| Compound | Space group | System | Functional | Remark | ΔE_sub [eV] |
|---|---|---|---|---|---|
| rock-salt ZrC | Fm-3m | Ca substituting for Zr, 1 in 16 | DFT-r2SCAN | - | 4.42 |
| ordered Mg₀.₄Zn₀.₆S₀.₂Se₀.₈ | R3m | substitutional Bi impurity at the Mg site (Bi_Mg) (site 2 of 2), sublattice concentration 1/8 | r2SCAN+rVV10 | - | 4.29 |
| double perovskite MgLa₂PtO₆ | - | substitutional Ca impurity at the Mg site (Ca_Mg), sublattice concentration 1/4 | MACE-MPA-0+D3(BJ) (machine-learned potential) | - | 0.08 |
| Ba₁₀Bi₄O₃ | I4/mmm | substitutional Pb impurity at the Bi site (Pb_Bi) (9-fold site), sublattice concentration 1/8 | DFT-PBEsol | - | 0.77 |
| TiRuFeGe | F-43m | Si substituting for Ge, 1 in 8 | DFT (LDA) | doubtful: it includes the strain energy of another functional's geometry | -0.79 |
| Ti₂MnPt₂CuAl₂ | P4̄m2 | substitutional Si impurity at the Al site (Si_Al), sublattice concentration 1/8 | DFT-r2SCAN | - | 0.91 |
| MgNiP | P4/nmm | substitutional Al impurity at the Mg site (Al_Mg), sublattice concentration 1/16 | SG4 | - | 0.46 |
| β-ZnP₂ | - | substitutional Al impurity at the Zn site (Al_Zn) (site 1 of 2), sublattice concentration 1/8 | PET-OMat-S (machine-learned potential) | - | -0.02 |